Computed values

silver atom replacing molybdenum in a free-standing 2H-MoTe₂ monolayer; rev-vdW-DF2; most stable charge state for EF at midgap 0.00 e